orthorhombic ZrAs2 (zirconium diarsenide) (#62), negative charge carriers (e⁻) / r2SCAN+SOC (remark: The undoped crystal's own electrons and holes change the coefficient by 10 μV/K or more up to 10²¹ per cm³ at 300 K, up to 10²¹ at 600 K and up to 10²¹ at 900 K, and the second set's often at heavier doping and lower temperature too. Those values hang on the overlap, and on giving electrons and holes the same relaxation time. r2SCAN can close a real gap. HSE06 gives these bands no gap) / Seebeck coefficient α for a doping density of 1e+18/cm³ at 900 K -13 μV K⁻¹ / Seebeck coefficient α for a doping density of 1e+19/cm³ at 900 K -13 μV K⁻¹ / Seebeck coefficient α for a doping density of 1e+20/cm³ at 900 K -17 μV K⁻¹ / Seebeck coefficient α for a doping density of 1e+21/cm³ at 900 K -39 μV K⁻¹
BeSiP2 (I-42d) / r2SCAN / Δa/a0 in percent at a ΔV/V0 of 1% 0.34 / percent expansion of the c axis for 1% volume expansion 0.31